DFT results

substrate-free HfO2 film 8 cation layers thick, cut parallel to the (100) plane of the tetragonal P42/nmc crystal, indices w.r.t. 3.6×3.6×5.2 Å cell, O swapped for 2 F on both sides, 3× per side per 37 Å²; r2SCAN+rVV10 (remark: not checked against measurements; it may have no barrier to the lower form; only metastable); σ_surf along the 5.16 Å cell vector (tension-positive convention) 2.23 N/m; surface stress τ transverse to the 5.16 Å unit-cell edge (τ > 0 tensile) -0.69 N/m; abs. shear surface stress (along the 5.16 Å cell axis) 0.45 N/m